BaFe2Se4 (space group #87) | MVS (remark: not the ground state; doubtful) | theoretical bandgap energy 0.00 eV
CaMnIrGe2 (space group I-4m2) | HISS | theoretical bandgap energy 0.00 eV
ZrSnS4 (space group #26), two-dimensional (2D) nanosheet, number of layers: 1 | HISS | theoretical bandgap energy 1.59 eV
ScMoO2 (11-20) surface (space group #166), 6.0 Å thick | DFT-PBEsol (remark: doubtful: the gap is so narrow that the bands may be crossed or inverted) | theoretical bandgap energy 0.02 eV
ordered Ga0.75Al0.25P0.5Sb0.5 (11-20) surface (space group #160), 6.1 Å thick | DFT-PBEsol | theoretical bandgap energy 0.00 eV
SrMgAu2Ga2 (10-10) surface (space group #164), 15.4 Å thick | DFT-PBEsol | theoretical bandgap energy 0.00 eV
Zr2AuGe2 (100) surface (space group #127), 3.4 Å thick | MS1 | theoretical bandgap energy 0.00 eV
VSnS4 (space group #12), two-dimensional (2D) nanosheet, number of layers: 1 | HSE06+D3(BJ) (remark: doubtful: the cells may be in different spin or electronic states, so their differences needn't come from the stated change) | theoretical bandgap energy 0.54 eV
ZrTaSi (100) surface (space group #129), 7.6 Å thick | HISS | theoretical bandgap energy 0.00 eV
Mg2Au3Ag3 (010) surface (space group #71), 9.6 Å thick | DFT-HSE06 | theoretical bandgap energy 0.00 eV
Mg2Zr2Zn, slab model of the (001) surface, approximately 10 Å thick, indexed in the ordered unit cell, with In on the outermost Mg sites | HISS+SOC | theoretical bandgap energy 0.00 eV
RhCu4Zn5 (101) surface (space group #123), 8.7 Å thick | DFT-PBEsol | theoretical bandgap energy 0.00 eV
BaAg2Ge2 (100) surface (space group #139), 9.1 Å thick | DFT-HSE06 | theoretical bandgap energy 0.00 eV
Ti8MnFe5Pd2 (space group #139) | DFT-PBEsol | theoretical bandgap energy 0.00 eV
Ba4GeBr4 (space group #12) | HISS+SOC | theoretical bandgap energy 0.98 eV
LiSbS (010) surface (space group #11), 6.5 Å thick | N12 | theoretical bandgap energy 0.00 eV